Relaxed structures from a DFT study of interstitial F at the 1/2⟨110⟩ edge dislocation in Ag (Fm-3m)

They can include metastable forms and reference structures, such as a clean host or a free molecule. Learned potentials proposed many of the starting structures, and made any amorphous part.

The defect in the dipole's cell (Ag744F), relaxed in PBEsol with the first 496 atoms held:
745
Lattice="44.7243 0 0 0.0742 28.0606 2.4825 0 0 9.93" pbc="T T T"
Ag 2.851 1.278 0.74
Ag 5.831 1.37 0.713
Ag 8.823 1.406 0.7
Ag 11.834 1.407 0.698
Ag 14.84 1.382 0.706
Ag 21.371 8.113 0.733
Ag 38.652 0.923 0.821
Ag 41.619 1.02 0.801
Ag 44.594 1.149 0.772
Ag 2.205 8.219 0.763
Ag 18.615 8.267 0.823
Ag 4.942 8.344 0.886
Ag 15.89 8.344 0.969
Ag 7.666 8.354 1.034
Ag 10.408 8.318 1.119
Ag 13.159 8.323 1.093
Ag 7.291 3.689 1.427
Ag 10.323 3.689 1.405
Ag 13.361 3.683 1.412
Ag 16.388 3.652 1.448
Ag 1.283 3.509 1.516
Ag 19.396 3.549 1.497
Ag 4.277 3.631 1.471
Ag 28.517 10.221 1.529
Ag 31.339 10.193 1.513
Ag 34.165 10.188 1.512
Ag 36.99 10.206 1.524
Ag 39.812 10.262 1.542
Ag 37.128 3.201 1.586
Ag 40.073 3.27 1.574
Ag 43.03 3.377 1.551
Ag 25.702 10.288 1.553
Ag 22.903 10.407 1.585
Ag 42.62 10.367 1.566
Ag 0.684 10.513 1.605
Ag 20.121 10.562 1.635
Ag 39.712 17.345 1.584
Ag 3.462 10.659 1.667
Ag 6.243 10.733 1.748
Ag 17.342 10.686 1.708
Ag 42.49 17.479 1.653
Ag 0.55 17.631 1.697
Ag 3.353 17.748 1.724
Ag 6.171 17.817 1.743
Ag 14.646 17.824 1.748
Ag 9.02 10.729 1.817
Ag 11.79 10.718 1.832
Ag 14.562 10.723 1.789
Ag 8.997 17.844 1.758
Ag 11.822 17.844 1.761
Ag 8.808 5.973 2.09
Ag 11.844 5.965 2.076
Ag 14.892 5.957 2.115
Ag 17.975 5.896 2.209
Ag 5.738 5.956 2.161
Ag 41.464 5.625 2.344
Ag 44.409 5.737 2.311
Ag 21.005 5.773 2.288
Ag 2.676 5.865 2.253
Ag 32.761 12.556 2.338
Ag 38.246 19.675 2.345
Ag 32.726 5.492 2.366
Ag 35.631 5.503 2.367
Ag 38.542 5.545 2.361
Ag 35.565 12.558 2.35
Ag 38.371 12.588 2.378
Ag 41.173 12.672 2.41
Ag 43.964 12.809 2.443
Ag 7.437 27.154 2.445
Ag 10.408 27.176 2.444
Ag 13.383 27.163 2.445
Ag 2.026 12.96 2.481
Ag 18.78 12.996 2.5
Ag 4.818 13.067 2.527
Ag 40.976 19.775 2.482
Ag 40.269 26.726 2.541
Ag 43.249 26.849 2.509
Ag 1.503 26.981 2.479
Ag 4.472 27.089 2.455
Ag 7.614 13.105 2.576
Ag 10.404 13.104 2.605
Ag 13.193 13.098 2.594
Ag 15.985 13.076 2.55
Ag 43.745 19.926 2.555
Ag 1.839 20.052 2.575
Ag 4.688 20.14 2.578
Ag 7.549 20.188 2.581
Ag 10.413 20.203 2.584
Ag 13.275 20.193 2.583
Ag 1.36 1.215 3.238
Ag 4.34 1.331 3.207
Ag 7.325 1.394 3.187
Ag 10.328 1.41 3.181
Ag 13.339 1.399 3.183
Ag 16.335 1.353 3.197
Ag 31.307 7.837 3.17
Ag 34.17 7.833 3.171
Ag 25.595 7.933 3.179
Ag 28.447 7.867 3.174
Ag 37.033 7.854 3.174
Ag 39.893 7.911 3.177
Ag 22.768 8.042 3.195
Ag 42.737 8.008 3.181
Ag 0.821 8.142 3.21
Ag 36.953 14.933 3.188
Ag 39.749 14.986 3.238
Ag 37.169 0.891 3.308
Ag 40.134 0.966 3.295
Ag 43.105 1.082 3.269
Ag 19.987 8.192 3.252
Ag 3.578 8.291 3.299
Ag 42.539 15.107 3.282
Ag 0.601 15.26 3.319
Ag 17.251 8.322 3.375
Ag 6.304 8.363 3.445
Ag 3.395 15.386 3.351
Ag 17.415 15.407 3.36
Ag 6.198 15.457 3.383
Ag 9.004 15.478 3.409
Ag 11.808 15.476 3.415
Ag 14.612 15.46 3.395
Ag 0.195 22.325 3.434
Ag 3.134 22.431 3.405
Ag 6.052 22.502 3.391
Ag 8.961 22.537 3.387
Ag 11.866 22.54 3.388
Ag 14.774 22.515 3.392
Ag 14.527 8.338 3.522
Ag 41.941 22.197 3.485
Ag 9.034 8.334 3.572
Ag 11.785 8.315 3.603
Ag 38.895 22.092 3.571
Ag 5.781 3.67 3.93
Ag 8.806 3.692 3.894
Ag 11.843 3.686 3.887
Ag 14.876 3.675 3.91
Ag 41.549 3.32 4.047
Ag 44.516 3.442 4.017
Ag 2.778 3.575 3.977
Ag 17.894 3.609 3.955
Ag 27.108 10.249 4.022
Ag 29.928 10.204 4.002
Ag 32.752 10.188 3.993
Ag 35.578 10.193 3.999
Ag 38.402 10.228 4.015
Ag 24.3 10.341 4.05
Ag 41.218 10.309 4.035
Ag 38.321 17.31 4.025
Ag 35.658 3.181 4.069
Ag 38.599 3.23 4.064
Ag 44.016 10.436 4.065
Ag 21.511 10.482 4.09
Ag 2.073 10.59 4.115
Ag 41.101 17.405 4.104
Ag 18.733 10.634 4.151
Ag 4.852 10.708 4.189
Ag 15.952 10.715 4.233
Ag 43.88 17.557 4.16
Ag 1.949 17.695 4.195
Ag 4.76 17.789 4.216
Ag 7.584 17.835 4.234
Ag 10.41 17.846 4.244
Ag 13.234 17.837 4.239
Ag 16.056 17.802 4.22
Ag 43.327 24.556 4.23
Ag 1.575 24.684 4.197
Ag 4.529 24.784 4.176
Ag 7.472 24.844 4.168
Ag 10.412 24.866 4.168
Ag 13.353 24.854 4.169
Ag 7.633 10.738 4.27
Ag 10.406 10.721 4.314
Ag 13.175 10.72 4.3
Ag 40.337 24.427 4.273
Ag 16.433 5.937 4.64
Ag 7.278 5.972 4.6
Ag 10.327 5.968 4.559
Ag 13.363 5.963 4.571
Ag 19.499 5.839 4.736
Ag 4.199 5.92 4.693
Ag 31.273 5.498 4.847
Ag 34.178 5.494 4.849
Ag 37.086 5.52 4.848
Ag 40.001 5.581 4.837
Ag 22.495 5.708 4.795
Ag 42.932 5.678 4.812
Ag 1.173 5.801 4.769
Ag 34.163 12.555 4.823
Ag 36.968 12.568 4.845
Ag 39.773 12.623 4.877
Ag 42.57 12.736 4.909
Ag 0.633 12.886 4.944
Ag 39.609 19.711 4.902
Ag 2.988 27.04 4.948
Ag 5.954 27.127 4.931
Ag 14.869 27.143 4.93
Ag 8.922 27.17 4.926
Ag 11.896 27.174 4.927
Ag 20.174 12.93 4.96
Ag 3.421 13.022 4.986
Ag 17.383 13.045 5.007
Ag 6.216 13.094 5.035
Ag 42.354 19.851 5.01
Ag 38.779 26.68 5.037
Ag 41.759 26.784 5.008
Ag 44.739 26.916 4.976
Ag 9.01 13.107 5.078
Ag 11.798 13.101 5.087
Ag 14.588 13.092 5.058
Ag 0.425 19.994 5.052
Ag 3.261 20.101 5.06
Ag 6.118 20.168 5.062
Ag 8.981 20.199 5.065
Ag 11.844 20.201 5.067
Ag 14.705 20.178 5.064
Ag 35.556 14.927 5.65
Ag 44.594 1.149 5.736
Ag 2.851 1.278 5.705
Ag 5.831 1.37 5.678
Ag 8.823 1.406 5.665
Ag 11.834 1.407 5.663
Ag 14.84 1.382 5.671
Ag 29.877 7.848 5.654
Ag 32.739 7.832 5.652
Ag 35.602 7.84 5.655
Ag 27.019 7.895 5.659
Ag 38.464 7.878 5.658
Ag 24.177 7.982 5.667
Ag 41.318 7.954 5.66
Ag 21.371 8.113 5.698
Ag 44.147 8.07 5.673
Ag 2.206 8.219 5.728
Ag 38.352 14.95 5.695
Ag 41.145 15.039 5.744
Ag 38.651 0.923 5.786
Ag 41.619 1.02 5.766
Ag 18.615 8.267 5.788
Ag 43.932 15.184 5.784
Ag 1.997 15.329 5.818
Ag 4.796 15.429 5.849
Ag 4.942 8.344 5.851
Ag 15.89 8.344 5.934
Ag 16.013 15.44 5.86
Ag 7.601 15.472 5.88
Ag 10.407 15.479 5.898
Ag 13.21 15.471 5.89
Ag 43.437 22.262 5.939
Ag 1.668 22.382 5.9
Ag 4.594 22.471 5.879
Ag 7.507 22.523 5.871
Ag 10.414 22.542 5.87
Ag 13.32 22.531 5.872
Ag 7.666 8.354 5.999
Ag 40.428 22.137 6.005
Ag 10.408 8.318 6.084
Ag 13.159 8.323 6.058
Ag 4.277 3.631 6.436
Ag 7.291 3.689 6.392
Ag 10.324 3.689 6.37
Ag 13.361 3.683 6.378
Ag 16.388 3.652 6.413
Ag 40.073 3.27 6.54
Ag 43.03 3.377 6.516
Ag 1.283 3.509 6.481
Ag 19.396 3.549 6.462
Ag 28.517 10.221 6.494
Ag 31.34 10.193 6.478
Ag 34.165 10.188 6.477
Ag 36.99 10.206 6.489
Ag 25.702 10.289 6.518
Ag 39.812 10.262 6.507
Ag 42.62 10.367 6.531
Ag 39.712 17.345 6.549
Ag 37.128 3.201 6.55
Ag 22.903 10.407 6.55
Ag 0.684 10.512 6.57
Ag 20.121 10.562 6.6
Ag 3.462 10.659 6.632
Ag 42.49 17.479 6.618
Ag 8.942 24.859 6.65
Ag 6.243 10.733 6.713
Ag 17.343 10.687 6.673
Ag 0.55 17.631 6.662
Ag 3.353 17.748 6.689
Ag 6.171 17.817 6.708
Ag 8.997 17.844 6.723
Ag 11.822 17.844 6.725
Ag 14.646 17.824 6.713
Ag 41.834 24.489 6.733
Ag 0.092 24.622 6.695
Ag 3.054 24.738 6.667
Ag 6.001 24.819 6.653
Ag 14.825 24.834 6.654
Ag 11.883 24.864 6.651
Ag 9.02 10.73 6.781
Ag 11.79 10.718 6.797
Ag 14.563 10.723 6.754
Ag 38.835 24.379 6.779
Ag 11.843 5.965 7.041
Ag 5.738 5.956 7.126
Ag 8.807 5.973 7.055
Ag 14.893 5.957 7.08
Ag 2.676 5.865 7.218
Ag 17.974 5.896 7.174
Ag 32.726 5.492 7.331
Ag 35.631 5.503 7.332
Ag 38.542 5.546 7.326
Ag 41.464 5.625 7.309
Ag 44.409 5.737 7.276
Ag 21.005 5.773 7.252
Ag 32.761 12.556 7.303
Ag 35.565 12.558 7.314
Ag 38.371 12.589 7.343
Ag 38.246 19.675 7.31
Ag 41.173 12.673 7.375
Ag 43.964 12.809 7.408
Ag 2.026 12.96 7.446
Ag 40.976 19.775 7.447
Ag 1.503 26.981 7.444
Ag 4.472 27.089 7.42
Ag 7.437 27.154 7.41
Ag 10.408 27.176 7.409
Ag 13.383 27.163 7.411
Ag 18.78 12.996 7.465
Ag 4.818 13.067 7.492
Ag 7.614 13.105 7.541
Ag 15.985 13.076 7.515
Ag 43.745 19.926 7.52
Ag 1.839 20.052 7.54
Ag 4.688 20.14 7.543
Ag 7.549 20.188 7.546
Ag 10.413 20.203 7.549
Ag 13.275 20.193 7.548
Ag 40.269 26.726 7.506
Ag 43.249 26.849 7.474
Ag 10.404 13.104 7.57
Ag 13.192 13.098 7.559
Ag 10.327 1.41 8.146
Ag 13.339 1.398 8.148
Ag 31.307 7.837 8.135
Ag 34.17 7.833 8.136
Ag 25.595 7.933 8.144
Ag 28.447 7.867 8.139
Ag 37.033 7.854 8.139
Ag 39.893 7.911 8.141
Ag 42.737 8.008 8.146
Ag 43.105 1.082 8.234
Ag 1.36 1.215 8.203
Ag 4.34 1.331 8.172
Ag 7.325 1.394 8.152
Ag 16.335 1.353 8.162
Ag 22.768 8.043 8.16
Ag 0.821 8.142 8.175
Ag 19.987 8.192 8.217
Ag 36.954 14.932 8.153
Ag 39.749 14.986 8.203
Ag 42.539 15.107 8.247
Ag 37.169 0.891 8.273
Ag 40.134 0.966 8.26
Ag 3.578 8.291 8.264
Ag 17.251 8.322 8.34
Ag 0.601 15.26 8.284
Ag 3.395 15.386 8.316
Ag 17.414 15.407 8.325
Ag 6.198 15.457 8.348
Ag 6.304 8.363 8.41
Ag 9.004 15.478 8.374
Ag 11.808 15.476 8.38
Ag 14.612 15.46 8.36
Ag 41.941 22.198 8.45
Ag 0.196 22.325 8.399
Ag 3.134 22.43 8.37
Ag 6.052 22.502 8.356
Ag 8.961 22.537 8.352
Ag 11.866 22.54 8.353
Ag 14.774 22.515 8.357
Ag 9.034 8.333 8.537
Ag 14.527 8.338 8.487
Ag 38.895 22.092 8.536
Ag 11.785 8.315 8.568
Ag 2.778 3.575 8.942
Ag 17.894 3.609 8.92
Ag 5.782 3.67 8.895
Ag 8.805 3.692 8.86
Ag 11.843 3.686 8.852
Ag 14.877 3.675 8.874
Ag 35.658 3.181 9.034
Ag 38.599 3.23 9.029
Ag 41.55 3.319 9.012
Ag 44.516 3.442 8.982
Ag 27.108 10.249 8.987
Ag 29.928 10.204 8.967
Ag 32.752 10.188 8.958
Ag 35.578 10.193 8.964
Ag 38.402 10.228 8.98
Ag 24.3 10.341 9.015
Ag 41.218 10.309 9
Ag 44.016 10.436 9.03
Ag 38.321 17.309 8.989
Ag 21.51 10.483 9.055
Ag 2.073 10.59 9.08
Ag 18.732 10.634 9.116
Ag 41.101 17.405 9.068
Ag 43.88 17.557 9.124
Ag 4.529 24.783 9.141
Ag 7.472 24.844 9.133
Ag 10.413 24.866 9.133
Ag 13.353 24.854 9.134
Ag 4.852 10.708 9.154
Ag 7.633 10.737 9.235
Ag 15.952 10.715 9.198
Ag 1.949 17.695 9.159
Ag 4.761 17.789 9.18
Ag 7.584 17.835 9.198
Ag 10.41 17.847 9.208
Ag 13.234 17.837 9.203
Ag 16.056 17.802 9.184
Ag 40.337 24.427 9.238
Ag 43.327 24.556 9.195
Ag 1.575 24.684 9.162
Ag 10.405 10.721 9.279
Ag 13.175 10.721 9.265
Ag 10.328 5.968 9.524
Ag 13.363 5.963 9.535
Ag 16.434 5.937 9.606
Ag 7.278 5.973 9.566
Ag 1.173 5.801 9.734
Ag 19.5 5.839 9.701
Ag 4.199 5.92 9.658
Ag 31.273 5.498 9.812
Ag 34.178 5.494 9.814
Ag 37.086 5.52 9.813
Ag 40.001 5.581 9.802
Ag 22.495 5.708 9.76
Ag 42.932 5.678 9.777
Ag 34.163 12.555 9.788
Ag 36.968 12.568 9.81
Ag 39.773 12.623 9.842
Ag 42.57 12.736 9.874
Ag 0.633 12.886 9.909
Ag 20.174 12.93 9.925
Ag 39.609 19.711 9.866
Ag 44.739 26.916 9.94
Ag 2.988 27.04 9.912
Ag 5.954 27.127 9.895
Ag 14.869 27.143 9.894
Ag 8.921 27.17 9.89
Ag 11.896 27.174 9.892
Ag 3.421 13.022 9.951
Ag 17.383 13.045 9.972
Ag 6.216 13.094 10
Ag 9.01 13.106 10.043
Ag 14.588 13.092 10.023
Ag 42.354 19.851 9.974
Ag 0.425 19.994 10.016
Ag 3.261 20.101 10.024
Ag 6.118 20.168 10.026
Ag 8.981 20.199 10.029
Ag 11.844 20.201 10.031
Ag 14.705 20.178 10.028
Ag 38.779 26.68 10.001
Ag 41.759 26.784 9.972
Ag 11.798 13.101 10.052
Ag 29.877 7.848 10.619
Ag 32.739 7.832 10.617
Ag 35.602 7.84 10.62
Ag 27.019 7.895 10.624
Ag 38.464 7.878 10.623
Ag 24.177 7.982 10.632
Ag 41.318 7.954 10.625
Ag 44.147 8.07 10.638
Ag 35.557 14.928 10.613
Ag 38.352 14.95 10.66
Ag 41.145 15.039 10.708
Ag 43.932 15.184 10.748
Ag 1.997 15.329 10.782
Ag 4.796 15.429 10.813
Ag 16.014 15.439 10.824
Ag 7.601 15.472 10.844
Ag 4.595 22.471 10.843
Ag 7.507 22.523 10.835
Ag 10.414 22.542 10.834
Ag 13.32 22.531 10.836
Ag 10.406 15.479 10.862
Ag 13.21 15.471 10.854
Ag 43.437 22.262 10.903
Ag 1.668 22.382 10.864
Ag 40.428 22.137 10.969
Ag 3.054 24.739 11.631
Ag 6.002 24.819 11.617
Ag 14.825 24.834 11.618
Ag 8.943 24.859 11.614
Ag 11.883 24.864 11.615
Ag 38.835 24.379 11.743
Ag 41.834 24.489 11.697
Ag 0.092 24.622 11.659
Ag 17.824 1.315 0.727
Ag 26.772 0.942 0.798
Ag 29.74 0.881 0.813
Ag 32.725 0.876 0.827
Ag 35.693 0.881 0.829
Ag 23.795 1.06 0.775
Ag 20.809 1.197 0.751
Ag 22.387 3.416 1.531
Ag 28.304 3.212 1.575
Ag 31.245 3.176 1.58
Ag 34.191 3.178 1.586
Ag 25.357 3.295 1.559
Ag 25.829 17.365 1.588
Ag 23.051 17.517 1.646
Ag 20.264 17.662 1.685
Ag 17.461 17.765 1.72
Ag 32.794 19.698 2.191
Ag 35.53 19.677 2.232
Ag 23.974 5.652 2.329
Ag 30.056 19.662 2.256
Ag 29.819 5.511 2.362
Ag 26.906 5.562 2.352
Ag 27.153 12.608 2.388
Ag 29.957 12.565 2.354
Ag 24.355 12.706 2.421
Ag 27.296 19.66 2.351
Ag 21.566 12.852 2.456
Ag 24.568 19.804 2.484
Ag 21.78 19.959 2.525
Ag 28.299 26.664 2.54
Ag 25.277 26.771 2.503
Ag 22.288 26.904 2.482
Ag 19.312 27.029 2.464
Ag 16.349 27.116 2.451
Ag 18.963 20.076 2.551
Ag 16.125 20.152 2.571
Ag 34.316 26.644 2.58
Ag 31.319 26.656 2.575
Ag 37.298 26.656 2.567
Ag 22.304 1.126 3.245
Ag 19.317 1.258 3.221
Ag 28.583 14.94 3.198
Ag 31.375 14.924 3.16
Ag 34.162 14.923 3.156
Ag 25.786 15.01 3.246
Ag 28.254 0.894 3.287
Ag 31.225 0.864 3.3
Ag 34.208 0.872 3.312
Ag 25.289 0.987 3.266
Ag 22.997 15.143 3.284
Ag 20.21 15.296 3.32
Ag 23.489 22.239 3.399
Ag 20.564 22.361 3.389
Ag 17.664 22.456 3.387
Ag 26.642 22.102 3.542
Ag 32.865 22.062 3.723
Ag 35.853 22.056 3.663
Ag 29.93 22.058 3.837
Ag 32.777 17.303 3.936
Ag 26.833 3.243 4.049
Ag 23.876 3.349 4.027
Ag 20.893 3.485 3.998
Ag 27.225 17.317 4.04
Ag 30.008 17.298 3.967
Ag 35.546 17.292 3.959
Ag 29.774 3.187 4.06
Ag 32.715 3.17 4.065
Ag 24.44 17.433 4.103
Ag 21.659 17.592 4.148
Ag 18.865 17.719 4.185
Ag 25.181 24.459 4.209
Ag 22.186 24.608 4.191
Ag 19.228 24.725 4.181
Ag 16.289 24.808 4.173
Ag 28.264 24.32 4.288
Ag 37.342 24.356 4.324
Ag 31.347 24.374 4.37
Ag 34.345 24.354 4.363
Ag 31.421 19.696 4.697
Ag 34.165 19.691 4.684
Ag 28.364 5.53 4.84
Ag 25.444 5.601 4.824
Ag 31.36 12.554 4.826
Ag 28.665 19.682 4.762
Ag 36.892 19.666 4.767
Ag 25.753 12.647 4.886
Ag 28.556 12.579 4.853
Ag 22.959 12.773 4.92
Ag 25.942 19.728 4.906
Ag 17.831 27.075 4.939
Ag 23.17 19.883 4.98
Ag 20.372 20.02 5.021
Ag 17.546 20.118 5.043
Ag 29.786 26.63 5.029
Ag 26.789 26.683 4.988
Ag 23.789 26.825 4.971
Ag 20.801 26.965 4.953
Ag 32.818 26.644 5.062
Ag 35.808 26.642 5.06
Ag 32.768 14.926 5.635
Ag 23.799 1.054 5.736
Ag 20.811 1.195 5.715
Ag 17.826 1.314 5.69
Ag 29.981 14.927 5.658
Ag 27.184 14.96 5.705
Ag 24.39 15.065 5.747
Ag 26.771 0.934 5.765
Ag 29.738 0.873 5.776
Ag 32.714 0.861 5.787
Ag 35.69 0.878 5.794
Ag 21.604 15.223 5.785
Ag 18.813 15.356 5.822
Ag 24.911 22.161 5.796
Ag 22.008 22.297 5.864
Ag 19.111 22.411 5.869
Ag 16.216 22.489 5.87
Ag 28.254 22.066 6.145
Ag 37.371 22.065 6.102
Ag 31.362 22.061 6.239
Ag 34.346 22.057 6.179
Ag 31.391 17.306 6.43
Ag 34.16 17.299 6.424
Ag 28.304 3.21 6.539
Ag 31.245 3.174 6.544
Ag 34.186 3.173 6.548
Ag 25.357 3.294 6.522
Ag 22.389 3.416 6.495
Ag 28.621 17.293 6.475
Ag 36.933 17.291 6.471
Ag 25.829 17.355 6.551
Ag 23.049 17.514 6.608
Ag 20.263 17.66 6.65
Ag 17.461 17.764 6.684
Ag 26.702 24.389 6.71
Ag 23.675 24.532 6.672
Ag 20.704 24.669 6.667
Ag 17.759 24.772 6.658
Ag 29.786 24.334 6.788
Ag 35.841 24.348 6.829
Ag 32.836 24.358 6.853
Ag 30.031 19.705 7.195
Ag 32.787 19.699 7.159
Ag 35.527 19.678 7.198
Ag 29.818 5.51 7.327
Ag 26.906 5.562 7.316
Ag 23.975 5.652 7.294
Ag 29.958 12.565 7.321
Ag 27.316 19.637 7.319
Ag 27.154 12.607 7.353
Ag 24.356 12.705 7.387
Ag 21.567 12.852 7.421
Ag 24.553 19.799 7.42
Ag 22.293 26.897 7.443
Ag 19.315 27.025 7.428
Ag 16.349 27.116 7.415
Ag 21.773 19.955 7.488
Ag 18.959 20.073 7.515
Ag 16.124 20.151 7.535
Ag 31.292 26.627 7.524
Ag 34.311 26.637 7.545
Ag 28.279 26.655 7.485
Ag 37.298 26.655 7.534
Ag 25.29 26.751 7.457
Ag 31.375 14.927 8.125
Ag 34.162 14.926 8.121
Ag 26.249 22.016 8.116
Ag 25.29 0.993 8.231
Ag 22.304 1.129 8.21
Ag 19.317 1.26 8.186
Ag 28.583 14.942 8.163
Ag 25.787 15.008 8.211
Ag 22.996 15.142 8.248
Ag 28.248 0.897 8.252
Ag 31.231 0.871 8.266
Ag 34.203 0.867 8.273
Ag 20.21 15.296 8.286
Ag 23.438 22.234 8.346
Ag 20.554 22.359 8.35
Ag 17.662 22.455 8.352
Ag 35.855 22.057 8.626
Ag 29.836 22.06 8.679
Ag 32.856 22.063 8.674
Ag 30.006 17.304 8.926
Ag 32.774 17.31 8.903
Ag 35.544 17.294 8.923
Ag 26.833 3.249 9.014
Ag 29.774 3.188 9.025
Ag 32.717 3.172 9.029
Ag 23.876 3.353 8.993
Ag 20.894 3.485 8.961
Ag 27.223 17.318 9.005
Ag 24.437 17.431 9.062
Ag 21.659 17.593 9.115
Ag 19.228 24.726 9.146
Ag 16.29 24.81 9.137
Ag 18.865 17.719 9.151
Ag 28.331 24.421 9.198
Ag 25.116 24.48 9.153
Ag 22.173 24.611 9.159
Ag 31.308 24.349 9.318
Ag 34.335 24.351 9.326
Ag 37.34 24.356 9.288
Ag 31.399 19.718 9.646
Ag 34.154 19.695 9.648
Ag 28.661 19.67 9.743
Ag 36.888 19.666 9.729
Ag 28.364 5.531 9.806
Ag 25.444 5.602 9.79
Ag 28.555 12.581 9.818
Ag 31.36 12.556 9.791
Ag 25.753 12.648 9.853
Ag 22.96 12.776 9.886
Ag 25.922 19.726 9.86
Ag 23.168 19.884 9.95
Ag 23.783 26.837 9.938
Ag 20.801 26.968 9.919
Ag 17.832 27.077 9.903
Ag 20.371 20.021 9.987
Ag 17.546 20.119 10.009
Ag 32.802 26.632 10.018
Ag 35.804 26.64 10.022
Ag 26.775 26.667 9.963
Ag 29.8 26.652 10.008
F 26.972 22.665 10.156
Ag 29.98 14.931 10.621
Ag 32.77 14.925 10.6
Ag 27.184 14.965 10.67
Ag 24.39 15.072 10.713
Ag 21.604 15.223 10.75
Ag 18.814 15.357 10.787
Ag 21.99 22.308 10.843
Ag 19.109 22.414 10.835
Ag 16.216 22.49 10.837
Ag 24.792 22.12 10.883
Ag 34.356 22.059 11.139
Ag 37.371 22.064 11.066
Ag 31.427 22.071 11.17
Ag 28.618 17.295 11.446
Ag 31.395 17.3 11.389
Ag 34.163 17.297 11.388
Ag 36.934 17.292 11.435
Ag 28.664 21.943 11.394
Ag 23.679 24.554 11.648
Ag 20.699 24.678 11.638
Ag 17.755 24.773 11.624
Ag 29.837 24.39 11.8
Ag 32.846 24.369 11.817
Ag 35.845 24.35 11.793
Ag 26.719 24.455 11.788
